Calculated properties

With r2SCAN, we obtain for hexagonal Tc3ReSc2 in P63/mmc a total magnetic moment per atom of 0.00 μ_B/atom. With LDA, of the electrons alone, at long wavelengths, we obtain for Mg2TaCu3P4 in P-42m a refraction index of 3.253 and a Δn of 0.162. With HSE06+D3, we obtain for Bi2S2IBr in P21/m a theoretical bandgap of 1.83 eV. Calculations on trigonal calcium metatantalate in P-31m with r2SCAN yield a theoretical density of 6.91 g/cc and a cohesive energy (E_coh) of 7.14 eV per atom.